DFT results

We ran DD-PBE0 on HSE06 geometries on a complex of a Si vacancy and Li at an interstitial site in elemental silicon (Si) (charge +1, spin 1, about C3v symmetry, nucleus: Si with 4 Si at 2.36 to 2.37 Å, 3.69 Å from the atom with the most spin, mean of 3 alike) (remark: the isotropic part lacks core polarization) and found that its isotropic ²⁹Si hyperfine parameter A_iso is -9.74 MHz and its b(²⁹Si) (A∥ = a + 2b) is -2.42 MHz.
When a complex of N at the C position and a Si vacancy in 3C-carborundum (3C polytype, charge -1, spin 1, about C3v symmetry, nucleus: Si with 4 C at 1.82 to 1.91 Å, 1.82 Å from the atom with the most spin, mean of 3 alike) is calculated with DD-PBE0 on HSE06 geometries (remark: the isotropic part lacks core polarization), the isotropic ²⁹Si hyperfine parameter A_iso is 11.8 MHz and the b(²⁹Si) (A∥ = a + 2b) is 0.10 MHz.